Task: estimate the mBEEF result for Hf2InN in P63/mmc.
Answer: formation energy -1.10 eV/atom

Q: What does rMS-RPBEl give for Hf$_{2}$Al$_{2}$C in R$\bar{3}$m?
A: The formation energy is -0.48 eV/atom.

Task: estimate the DFT (r2SCAN) result for In$_{2}$Ga$_{2}$AsSb$_{3}$ in P3m1.
Answer: formation energy -0.20 eV/atom

Task: estimate the DFT (r2SCAN) result for Ca5Ga2P4 in Cmce.
Answer: formation energy -0.98 eV/atom